DFT results

With r2SCAN, we obtain for Ba2Rh4SnSb3 [P-4m2, #115] a density of states at the Fermi energy of 0.60 per eV per atom. Calculations on Y2Ti4Co3N3 [C2/c, #15] with r2SCAN yield a density of states at the Fermi energy of 0.65 per eV per atom. Calculations on Mg8RhSn2 [Immm] with r2SCAN yield a density of states at the Fermi energy of 0.33 per eV per atom. Calculations on FeRuIr2 [P4/mmm, #123] with r2SCAN yield a density of states at the Fermi energy of 0.69 per eV per atom. Calculations on CrMnPt6 [P4/mmm, #123] with r2SCAN yield a density of states at the Fermi energy of 1.13 per eV per atom. Calculations on ZrTiCr4 [F-43m, #216] with r2SCAN yield a density of states at the Fermi energy of 0.44 per eV per atom. With r2SCAN, we obtain for ZrNb2Mo2 [Cmcm, #63] a density of states at the Fermi energy of 1.07 per eV per atom. Calculations on ZrNiPd2 [P4/mmm] with r2SCAN yield a density of states at the Fermi energy of 0.24 per eV per atom. With r2SCAN, we obtain for Ti2Ni9Pd [P4/mmm, #123] a density of states at the Fermi energy of 0.85 per eV per atom. Calculations on Sr2Ir12Si7 [P-3] with r2SCAN yield a density of states at the Fermi energy of 0.39 per eV per atom. With r2SCAN, we obtain for La2Ir2Cu [Immm, #71] a density of states at the Fermi energy of 0.56 per eV per atom. Calculations on La2Au4AlGe3 [P-4m2, #115] with r2SCAN yield a density of states at the Fermi energy of 0.33 per eV per atom. Calculations on Ag2ZnGeTe4 [I-42m, #121] with r2SCAN+rVV10 yield a density of states at the Fermi energy of 0.029 per eV per atom. With r2SCAN, we obtain for LaPt2Zn3 [C2/m, #12] a density of states at the Fermi energy of 0.40 per eV per atom. Calculations on Eu2Zn2As3 [C2/m, #12] with r2SCAN yield a density of states at the Fermi energy of 0.15 per eV per atom. With r2SCAN+rVV10, we obtain for Bi2SbAs [R-3m, #166] a density of states at the Fermi energy of 0.13 per eV per atom. Calculations on Na2Ni2USe4 [P-1] with r2SCAN yield a density of states at the Fermi energy of 0.27 per eV per atom. Calculations on PuCuIn5 [P4/mmm, #123] with r2SCAN yield a density of states at the Fermi energy of 0.66 per eV per atom. With r2SCAN, we obtain for TaVP [P-62m, #189] a density of states at the Fermi energy of 0.42 per eV per atom. With r2SCAN, we obtain for Hf2Ru3Ir3 [Pmmm] a density of states at the Fermi energy of 1.07 per eV per atom. With r2SCAN, we obtain for Y2AuZn3Ga4 [P-4m2] a density of states at the Fermi energy of 0.30 per eV per atom. Calculations on LiMnNiGe [F-43m, #216] with r2SCAN yield a density of states at the Fermi energy of 0.17 per eV per atom. Calculations on MgPt2Au8 [C2/m, #12] with r2SCAN yield a density of states at the Fermi energy of 0.34 per eV per atom. With r2SCAN+rVV10, we obtain for Ba5SrAs4 [Immm, #71] a density of states at the Fermi energy of 0.020 per eV per atom.